Computed values

r²SCAN+rVV10, without spin-orbit coupling, over all directions gives rhombohedral ordered Sr$_{0.5}$Ca$_{0.5}$S [R$\bar{3}$m, #166] a m$_e$* of 0.42 mₑ. r2SCAN meta-GGA predicts that orthorhombic ordered Ge$_{0.5}$Si$_{0.5}$HCl [Pmmn, #59] has a formation energy from the elements of -0.51 eV/atom.